First-principles data

Within r2SCAN meta-GGA, Tl2RaGeTe4 in I-42m, No. 121 is found to have a formation energy per atom of -0.69 eV/atom.
As measured, NaMnAs (P4/nmm) has a density of 4.09 g/cm³ (Cu2Sb type, measured density). NaMnAs in P4/nmm, No. 129 was studied in r2SCAN meta-GGA, where its theoretical density equals 4.13 g/cm3 and its cohesion energy equals 3.07 eV/atom.